First-principles data

With PBEsol+DMFT, we obtain for the (001) surface of Cs2NbBr2I4 in C2/m (13.1 Å film) a maximum PM-phase persistent d-shell moment of 0.987 μ_B and a highest instantaneous on-site magnetic moment of the d electrons of 1.721 μ_B.
Calculations on Ru5Ni2Pt in Cm with DFT (r2SCAN) yield a cell volume per atom of 13 Å³ per atom.